First-principles data

N12 gives the Zr_Ca defect in Ca2PtZn3Ga4 in P-4m2 (site fraction 1/8) (remark: doubtful: it includes the strain energy of another functional's geometry) an energy of substitution of 0.08 eV.
DFT-r2SCAN predicts that Bi substituting for Te (next to 3 Ag and 1 Te) in Ag2Te2S in P-1 (1 in 12) has an energy of substitution of 0.34 eV.
DFT-r2SCAN gives Li substituting for Au in Hf3Co2Au3 in P-62m (1 in 9) an energy of substitution of 0.89 eV.
DFT-r2SCAN predicts that the Ga_Sn defect in L12 Pt3Sn (site fraction 1/8) has an energy of substitution of -0.32 eV.
PET-OMat-S (machine-learned potential) predicts that the As_Ge defect (site 1 of 5) in Sn3Si3CGe5 in Cm (site fraction 1/15) has an energy of substitution of -0.15 eV.
DFT-HSE06 predicts that the Sc_Zr defect in ZrPdSi in Pnma (site fraction 1/8) (remark: doubtful: it includes the strain energy of another functional's geometry) has an energy of substitution of 0.21 eV.
TM predicts that the Zr_La defect in LaPtBN in P4/nmm (site fraction 1/8) (remark: doubtful: it includes the strain energy of another functional's geometry) has an energy of substitution of 1.22 eV.
DFT (LDA) gives the Br_Se defect (site 3 of 5) in Ge8SSe7 in Pm (site fraction 1/14) an energy of substitution of -0.02 eV.
DFT-HSE06 predicts that S substituting for I in CsH2I in Pmmn (1 in 8) (remark: doubtful: it includes the strain energy of another functional's geometry) has an energy of substitution of 2.57 eV.
PET-OMat-S (machine-learned potential) predicts that the Co_Fe defect in Fe2PtNiN in P4/mmm (site fraction 1/12) has an energy of substitution of 0.31 eV.
DFT-HSE06 predicts that As substituting for Sn in Mo6SnSe8 in R-3 (1 in 4) (remark: doubtful: the cells may differ in a second way, such as a distortion that only some of them made, so their differences needn't come from the stated change) has an energy of substitution of 1.18 eV.
DFT-HSE06 predicts that the Fe_Zn defect (site 1 of 2) in α-zinc orthovanadate (site fraction 1/6) has an energy of substitution of -0.39 eV.
PET-MAD-S 1.6 (machine-learned potential) gives the Pb_Al defect (site 9 of 9) in PtAgCuAl9 in P4mm (site fraction 1/36) an energy of substitution of 1.47 eV.
DFT-PBEsol predicts that the Ge_Si defect in Nb2MnSi2 in P4/mbm (site fraction 1/12) (remark: not the ground state) has an energy of substitution of 0.67 eV.
DFT-r2SCAN predicts that Ga substituting for Si in MgAg2SiS4 in I-42m (1 in 4) has an energy of substitution of 0.77 eV.
DFT-r2SCAN gives the Pd_In defect in zinc-blende indium antimonide in F-43m (site fraction 1/16) (remark: doubtful) an energy of substitution of 0.98 eV.
r2SCAN+D3(BJ)-ATM predicts that the Hg_Ga defect in GaAl5Sb6 in R3 (site fraction 1/4) (remark: doubtful) has an energy of substitution of 1.15 eV.
SevenNet-l3i5 (machine-learned potential) gives Mg substituting for In (site 2 of 4) in In4Al4P3As5 in Cm (1 in 8) an energy of substitution of -0.71 eV.
r2SCAN+D3(BJ)-ATM gives the Rb_Ba defect in K2NiF4-type barium orthostannate (site fraction 1/10) an energy of substitution of 4.72 eV.
optB86b-vdW gives the W_Ta defect in KLa2TaO6 in R3 (site fraction 1/4) (remark: doubtful: it includes the strain energy of another functional's geometry) an energy of substitution of 3.59 eV.
r2SCAN+rVV10 predicts that Te substituting for P (site 1 of 2) in In3PAs2 in Pm (1 in 4) (remark: doubtful) has an energy of substitution of 0.62 eV.
DFT-PBEsol gives the Pb_Ga defect (site 2 of 3) in Ba2Pt3PdGa4 in C222 (site fraction 1/12) an energy of substitution of 0.81 eV.
r2SCAN+D3(BJ) gives the N_P defect in B4PAs2Sb in Pmm2 (site fraction 1/8) an energy of substitution of 2.53 eV.
DFT-r2SCAN gives the S_O defect (site 3 of 3) in double perovskite lanthanum zinc titanate (site fraction 1/24) (remark: doubtful: the cell isn't fully relaxed) an energy of substitution of 3.79 eV.
rev-vdW-DF2 gives the Si_Al defect in In4AlP4As in I-4m2 (site fraction 1/5) (remark: doubtful: it includes the strain energy of another functional's geometry) an energy of substitution of 1.83 eV.
r2SCAN+rVV10 predicts that the Hf_Ni defect in B2 NiMn (site fraction 1/16) (remark: doubtful: it includes the strain energy of another functional's geometry) has an energy of substitution of 1.61 eV.
PET-OMat-S (machine-learned potential) predicts that Te substituting for I (4-fold site) in EuI2 in P21/c (1 in 16) has an energy of substitution of 0.69 eV.
BEEF-vdW gives Mo substituting for Nb (next to 12 Nb, 1 Pd and 1 W) in Nb6WPd in I4/mmm (1 in 24) (remark: doubtful: it includes the strain energy of another functional's geometry) an energy of substitution of -0.06 eV.
DFT-HSE06 predicts that the Hf_Ta defect in LiTaCoGa in F-43m (site fraction 1/8) (remark: doubtful: it includes the strain energy of another functional's geometry) has an energy of substitution of 0.01 eV.
DFT-r2SCAN gives V substituting for Ti in Ti2In3 in P4/m (1 in 12) an energy of substitution of 0.83 eV.
DFT-PBEsol predicts that In substituting for Al (site 1 of 3) in PtCuAl6 in P4/mmm (1 in 24) has an energy of substitution of 0.62 eV.
DFT-r2SCAN gives the Na_Zr defect (14-fold site) in Zr3Pt5 in P4/mmm (site fraction 1/12) (remark: doubtful) an energy of substitution of 2.89 eV.